{"compound": "CrB-type NbB", "space_group": "Cmcm", "method": "r2SCAN meta-GGA", "formation energy per atom [eV/atom]": -0.9}
{"compound": "KEuSiS4", "space_group": "P21", "method": "rev-vdW-DF2", "formation energy per atom [eV/atom]": -1.4}
{"compound": "DyAs", "space_group": "Fm-3m", "method": "rev-vdW-DF2", "formation energy per atom [eV/atom]": -1.6, "experiment": "formation enthalpy = -78.1 kcal/mol (NaCl structure)"}
{"compound": "δ-MoN", "space_group": "P63mc", "method": "r2SCAN+rVV10", "formation energy per atom [eV/atom]": -0.6, "experiment": "MoN (phase not stated): formation enthalpy = -17 kcal/mol"}
{"compound": "sillenite Bi12TiO20", "method": "SCAN", "formation energy per atom [eV/atom]": -1.3}
{"compound": "Ba5In4Te4S7", "space_group": "Imm2", "method": "PBE+D3", "formation energy per atom [eV/atom]": -1.4}
{"compound": "Ca3Al2Si3O12", "space_group": "Ia-3d", "method": "DFT (PBEsol)", "formation energy per atom [eV/atom]": -3.1, "experiment": "formation enthalpy = -6636.3 kJ/mol (grossular, 298.15 K)"}
{"compound": "Na3Sn2ClF6", "space_group": "R-3c", "method": "SCAN", "formation energy per atom [eV/atom]": -2.6}